First-principles data

Formula	Symmetry	System	Functional	Remark	Work function [eV]
In5P2Sb3	No. 71	(0 1 0)-oriented surface, thickness t = 8.7 Å	BEEF-vdW	-	4.74
hexagonal ditantalum nitride	No. 162	(10-11)-oriented surface, thickness t = 10.0 Å	r²SCAN+SOC	-	3.65
BaIn2Ir	No. 63	(1 1 0)-oriented surface, thickness t = 8.2 Å	DFT-PBEsol	-	3.86
Ba2O	No. 129	(1 0 0)-oriented surface, thickness t = 12.6 Å	DFT (LDA)	doubtful	2.21
V2MoO6	P42/mnm	(001) surface, 12.3 Å film	hybrid DFT (HSE06)	-	4.08
AgCu	No. 166	(11-20)-oriented surface, thickness t = 6.9 Å	DFT (r2SCAN)	-	4.16
GeMo5Nb6	No. 71	(0 0 1)-oriented surface, thickness t = 6.8 Å	r²SCAN+SOC	-	4.82
GaO4Rh	No. 109	(1 1 0)-oriented surface, thickness t = 11.2 Å	DFT (r2SCAN)	-	7.43
La8Zn	-	(110)-oriented slab, ≈8-Å-thick layer, film plane {100} in the underlying cubic frame, outermost La exchanged for Sm	DFT-PBEsol	-	2.83
Al2Co2Ti	No. 107	(1 1 0)-oriented surface, thickness t = 11.9 Å	hybrid DFT (HSE06)	-	4.54
dinickel boride	No. 62	(0 0 1)-oriented surface, thickness t = 6.2 Å	DFT (LDA)	-	5.15
AlMgScY	No. 216	(1 1 0)-oriented surface, thickness t = 7.5 Å	DFT-PBEsol	-	3.90